* Mg(OH)⁺ → Mg⁺ + OH (gas phase): ωB97M-V//ωB97X-D3(BJ) (remark: not checked against measurements) energy of dissociation at 0 K 3.21 eV
* the gas-phase dissociation COF2⁺ → CF2 + O⁺: ωB97M-V//ωB97X-D3(BJ) (remark: not checked against measurements) energy of dissociation at 0 K 7.71 eV
* gas-phase dissociation GaH(NMe2)⁻ → Ga(NMe2) + H⁻: ωB97M-V//ωB97X-D3(BJ) (remark: not checked against measurements) energy of dissociation at 0 K 1.87 eV
* gas-phase dissociation InMe(SH)⁻ → InMe + SH⁻: ωB97M-V//ωB97X-D3(BJ) (remark: not checked against measurements) energy of dissociation at 0 K 1.47 eV
* gas-phase dissociation Zn(OEt)2⁺ → Zn(OEt) + OEt⁺ (rearranged): ωB97M-V//ωB97X-D3(BJ) (remark: not checked against measurements) energy of dissociation at 0 K 0.66 eV
* OH⁻ loss from VO(OH)⁻ to form VO in the gas phase: ωB97M-V//ωB97X-D3(BJ) (remark: not checked against measurements) energy of dissociation at 0 K 4.07 eV
* gas-phase dissociation Te(iPr)F⁻ → Te(iPr)⁻ + F: ωB97M-V//ωB97X-D3(BJ) (remark: not checked against measurements) energy of dissociation at 0 K 2.84 eV
* the gas-phase dissociation GaCl(NH2)⁺ → Ga(NH2)⁺ + Cl: ωB97M-V//ωB97X-D3(BJ) (remark: not checked against measurements) energy of dissociation at 0 K 3.46 eV
* the gas-phase dissociation Rh(PF3)4⁺ → Rh(PF3)3⁺ + PF3: ωB97M-V//ωB97X-D3(BJ) (remark: not checked against measurements) energy of dissociation at 0 K 1.71 eV
* gas-phase dissociation ZnEtF⁻ → ZnF⁻ + C2H5: ωB97M-V//ωB97X-D3(BJ) (remark: not checked against measurements; the ion is at best metastable; a dipole-bound anion wouldn't show in this basis) energy of dissociation at 0 K 1.01 eV
* AsH(SiH3)⁻(g) → As(SiH3)(g) + H⁻(g): ωB97M-V//ωB97X-D3(BJ) (remark: not checked against measurements) energy of dissociation at 0 K 3.88 eV
* gas-phase dissociation Ru(allyl)Cl(CO)2⁻ → Ru(allyl)(CO)2⁻ + Cl: ωB97M-V//ωB97X-D3(BJ) (remark: not checked against measurements) energy of dissociation at 0 K 3.50 eV
* I⁺ loss from the rearranged gas-phase WI6⁺ ion to give WI5: ωB97M-V//ωB97X-D3(BJ) (remark: not checked against measurements; far from the other functionals; includes a large, rough spin-orbit shift) energy of dissociation at 0 K 3.47 eV
* the gas-phase dissociation TeMeBr⁺ → TeBr + CH3⁺: ωB97M-V//ωB97X-D3(BJ) (remark: not checked against measurements) energy of dissociation at 0 K 3.70 eV
* rearranged Ta(SiH3)F4⁺ → Ta(SiH3)F3⁺ + F (gas phase): ωB97M-V//ωB97X-D3(BJ) (remark: not checked against measurements) energy of dissociation at 0 K 4.88 eV
* gas-phase cleavage of the parent ion SiH2ClBr⁺ into the fragment ion SiH2Cl⁺ and atomic Br: ωB97M-V//ωB97X-D3(BJ) (remark: not checked against measurements) energy of dissociation at 0 K 1.06 eV
* gas-phase dissociation Sc(vinyl)Cl2⁻ (rearranged) → ScCl2⁻ + C2H3: ωB97M-V//ωB97X-D3(BJ) (remark: not checked against measurements) energy of dissociation at 0 K 3.22 eV
* gas-phase dissociation CrO2H2⁺ (rearranged) → CrO2H⁺ (rearranged) + H: ωB97M-V//ωB97X-D3(BJ) (remark: not checked against measurements; unsure, as CCSD(T) disagrees; the double hybrid and the other functionals disagree) energy of dissociation at 0 K 1.40 eV
* gas-phase dissociation InCl(OMe)⁺ → In(OMe) + Cl⁺: ωB97M-V//ωB97X-D3(BJ) (remark: not checked against measurements) energy of dissociation at 0 K 7.23 eV
* the gas-phase dissociation MoCl2(OH)⁺ → MoCl(OH) + Cl⁺: ωB97M-V//ωB97X-D3(BJ) (remark: not checked against measurements) energy of dissociation at 0 K 8.63 eV
* the gas-phase dissociation HiPr-amd⁺ → (CH3)2CHNHC(CH3)NC(CH3)2⁺ + H, parent molecule: N,N'-diisopropylacetamidine: ωB97M-V//ωB97X-D3(BJ) (remark: not checked against measurements) energy of dissociation at 0 K 0.83 eV
* the gas-phase dissociation InMe(PH3)⁺ → In(PH3) + CH3⁺: ωB97M-V//ωB97X-D3(BJ) (remark: not checked against measurements) energy of dissociation at 0 K 5.21 eV
* the gas-phase dissociation OsMe⁻ → Os⁻ + CH3: ωB97M-V//ωB97X-D3(BJ) (remark: not checked against measurements; a ground state's spin is unsure) energy of dissociation at 0 K 2.62 eV
* gas-phase dissociation SrMe2⁻ → SrMe + CH3⁻: ωB97M-V//ωB97X-D3(BJ) (remark: not checked against measurements) energy of dissociation at 0 K 2.62 eV